Crystal & Case & Theory & Remark & Shift in adsorption energy vs. the clean surface (positive if weaker) [eV] \\
\hline
SiH3Cl on Si-terminated C54 TiSi2(111) with preadsorbed CH3 (10.3 nm⁻²) & slab area 1.36 × 10⁻¹⁴ cm² per cell & rev-vdW-DF2 & this method missed its lab check on clean surfaces; the surface itself rearranges; the layer rearranges into a lower form than its reference; a pose with a barely broken bond is lower; an adsorbed state may be short-lived; the layer has a lower arrangement that the search missed; may include a further rebuilding of the surface & 0.00 \\
AlCl3 on the Al/Ir-terminated (110) surface of IrAl at an initial F coverage of 9.8 atoms nm⁻² & slab area 1.02 × 10⁻¹⁴ cm² per cell & optB88-vdW//rev-vdW-DF2 & the same calculation in rev-vdW-DF2 missed its lab check on clean surfaces; the surface itself rearranges; the layer rearranges into a lower form than its reference; an adsorbed state may be short-lived; it may split as it lands; the layer has a lower arrangement that the search missed; the search may have missed a lower arrangement of the layer; may include a further rebuilding of the surface; it binds differently on the clean surface & -0.26 \\
SiH3N(CH3)2 on the Si-terminated (112) surface of tetragonal WSi2 bearing 4.8 CH3 species per nm² & slab area 1.24 × 10⁻¹⁴ cm² per cell & r2SCAN+rVV10//rev-vdW-DF2 & the same calculation in rev-vdW-DF2 missed its lab check on clean surfaces; it binds differently on the clean surface & 1.09 \\
AlH(CH3) on Al/Ni-terminated NiAl(110) with preadsorbed acac (2.4 nm⁻²) & 1.64 nm² cell, acac: acetylacetonate & rev-vdW-DF2 & this method missed its lab check on clean surfaces; the clean surface's cell may differ in width & -0.45 \\
SiCl4 adsorbed on Ni/Si-terminated NiSi(111) precovered with 1.3 iPr-amd per nm² & 1.54 nm² cell, iPr-amd: N,N'-diisopropylacetamidinate & r2SCAN+rVV10//rev-vdW-DF2 & the same calculation in rev-vdW-DF2 missed its lab check on clean surfaces; the clean surface's cell may differ in width & -0.04 \\
CHOH/Rh(111) with 1.3 acac nm⁻² preadsorbed & 1.57 nm² cell, acac: acetylacetonate & RPBE//rev-vdW-DF2 & the same calculation in rev-vdW-DF2 missed its lab check on clean surfaces; the clean surface's cell may differ in width & -0.08 \\
adsorbed Al(CH3)3 on the aluminum-terminated (001) surface of θ-phase CuAl2 precovered by 6.8 iodine atoms per square nanometer & slab area 1.46 × 10⁻¹⁴ cm² per cell & RPBE//rev-vdW-DF2 & the same calculation in rev-vdW-DF2 missed its lab check on clean surfaces; the surface itself rearranges; it binds differently on the clean surface & 0.35 \\
MoBr4 adsorbate on the silicon-terminated (110) face of Mo3Si already covered by 17.7 additional silicon atoms per square nanometer & slab area 1.35 × 10⁻¹⁴ cm² per cell & optB88-vdW//rev-vdW-DF2 & the same calculation in rev-vdW-DF2 missed its lab check on clean surfaces; the surface itself rearranges; it may split as it lands; the search may have missed a lower arrangement of the layer & 0.73 \\
HCOO/Mo(321) with 1.8 acac nm⁻² preadsorbed & 1.67 nm² cell, acac: acetylacetonate & r2SCAN+rVV10//rev-vdW-DF2 & the same calculation in rev-vdW-DF2 missed its lab check on clean surfaces; the layer has a lower arrangement that the search missed; the clean surface's cell may differ in width & -0.12 \\
HCOOH adsorbate on Ir(211) precovered with ethylcyclopentadienyl at an areal density of 1.6 nm⁻² & slab area 1.82 × 10⁻¹⁴ cm² per cell & r2SCAN+rVV10//rev-vdW-DF2 & the same calculation in rev-vdW-DF2 missed its lab check on clean surfaces; the clean surface's cell may differ in width & 0.04 \\
atomic H adsorbate on Al-terminated RuAl(100) with a preadsorbed H density of 16.1 per nm² & slab area 1.61 × 10⁻¹⁴ cm² per cell & optB88-vdW//rev-vdW-DF2 & the same calculation in rev-vdW-DF2 missed its lab check on clean surfaces; the layer rearranges into a higher form than its reference, and a lower one may exist; the clean surface's cell may differ in width & -0.06 \\
N2H4 adsorbed on Ru(10-15) precovered with 2.4 Me-amd per nm² & 1.69 nm² cell, Me-amd: N,N'-dimethylacetamidinate & optB88-vdW//rev-vdW-DF2 & the same calculation in rev-vdW-DF2 missed its lab check on clean surfaces; the clean surface's cell may differ in width & 0.55 \\
atomic I adsorbed on Co/Si-terminated CoSi(100) precovered with 1.3 iPr-amd per nm² & 1.56 nm² cell, iPr-amd: N,N'-diisopropylacetamidinate & RPBE//rev-vdW-DF2 & the same calculation in rev-vdW-DF2 missed its lab check on clean surfaces; the clean surface's cell may differ in width & 0.27 \\